Calculated properties

bare Cu(111) slab, RuO4 adsorbed on a full inhibitor layer of butyl(dimethylamino)dimethylsilane (bound by SiMe2(nBu)(NMe2) → SiC8H20N* + ½ H2; 1.3 per nm²), less one molecule per cell,, 1.48 nm² cell | transition-state theory on r²SCAN+rVV10 (remark: not checked against measurements; a better pose may have been missed; with estimated vibrations) | Arrhenius parameter E$_{a}$ of molecular desorption at 250 °C: 3.86 eV | log10 of the pre-exponential factor for molecular desorption in s⁻¹ at 250 °C: 17.0 | common logarithm of k$_{des}$ in s⁻¹ for the molecularly adsorbed species leaving intact at 150 °C: -28.9 | common logarithm of k$_{des}$ in s⁻¹ for the molecularly adsorbed species leaving intact at 250 °C: -20.1 | common logarithm of k$_{des}$ in s⁻¹ for the molecularly adsorbed species leaving intact at 350 °C: -14.2